HSE06 on r2SCAN geometries gives F_i at the 90° C-core Shockley partial in the basal plane of C1 Si1 (P6₃mc, #186) (4H polytype, Burgers vector 1/3⟨1-100⟩, line along ⟨11-20⟩, glide plane (0001), core structure: glide set, with the double-period reconstruction, one defect per 12.3 Å of line) (remark: the same calculation in r2SCAN missed its lab check in Si) a binding energy to the dislocation (positive = attractive) at a Fermi level 0.49 eV above the VBM of 2.76 eV and a binding energy to the dislocation (positive = attractive) at a Fermi level 2.91 eV above the VBM of 1.70 eV.